Calculated properties

1. KMgP3O9 (P-6c2), Mg on K's site: r2SCAN with HSE06 band edges number of unpaired electrons in the +1 charge state 0.00, number of unpaired electrons in the 0 charge state 1, number of unpaired electrons in the -1 charge state 0.00
2. monoclinic lanthanum diarsenide (LaAs₂) (Cc), As-site P (P_As), Wyckoff position 4a at (0.32, 0.37, 0.97), chemical potentials most favourable to the defect: r2SCAN with HSE06 band edges formation energy (charge 0, Fermi level at VBM) 0.09 eV
3. oP10-chromium tetraboride, silicon dissolved at low concentration: DFT-r2SCAN (remark: it replaces B) dissolution energy at saturation 1.59 eV, ΔV on adding the solute 7.6 Å³ per solute atom
4. hexagonal Cu1 La3 S7 Si1 (P6₃), (10-10)-oriented surface, top layer S, then S and La, from the bulk band edges: DFT-HSE06 E_vac − E_CBM 3.40 eV
5. Ni0.25Mg0.75O (Fm-3m), random alloy: r2SCAN+U average volume per atom 9.2 Å³ per atom
6. ilmenite-type CuVO₃ (R-3), (20-25)-oriented surface, top layer 2 O, then Cu, from the bulk band edges: DFT-r2SCAN valence band maximum below the vacuum level 5.73 eV
7. monoclinic ordered CdSiAs₀.₅P₁.₅ (C2), (1 1 -1)-oriented surface, top layer As, then CdSi, from the bulk band edges: DFT-HSE06 valence band maximum below the vacuum level 5.67 eV
8. cubic Ca3 Tl1 (Fm-3m), (1 0 0)-oriented surface, top layer half a layer of Ca, then CaTl: DFT-r2SCAN outward shift δz of outer Ca atoms with respect to mid-slab -0.41 Å